## Pb5SnS6(110) slab [P2/m], t_film = 10.8 Å
HSE06 hybrid DFT results
calculated band gap: 1.16 eV